Simulation summary

isolated chlorine atom adsorbed on the graphene basal plane by r2SCAN+rVV10 → minimum adatom–C distance at the TS of the lowest-barrier hop 3.00 Å, vertical distance above the clean surface's outermost atom at the saddle of the minimum-barrier hop 2.89 Å, Bader charge in the transition state (TS) of the easiest hop -0.51 e, Hirshfeld spin moment (absolute value) of the diffusing adatom at the top of the lowest hopping barrier 0.40 μ_B